{"compound": "In3Ga2N4As", "space_group": "R3m", "system": "+0.75% uniaxial strain along [0001]", "method": "DFT (PBEsol)", "density of states within about 0.2 eV of the Fermi level [states/eV per atom]": 0.035, "energy relative to the unstrained cell [meV/atom]": 0.555, "uniaxial stress, positive in tension [GPa]": 1.502}
{"compound": "Ba2CdH6", "space_group": "P-3m1", "method": "r2SCAN meta-GGA", "volume [Å³ per atom]": 15}